DFT results

Within PBE, trigonal GaScN2 (P3m1) is found to have a volume of 13.2 Å³/atom.